r2SCAN+SOC run on ThPb3 [Pm-3m] finished: formation energy = -0.37 eV per atom